Calculated properties

Crystal, Symmetry, Case, Functional, Surface energy [J/m2]
LiBa2Si3, P6/mmm, (10-11) surface, GGA-PBE, 0.7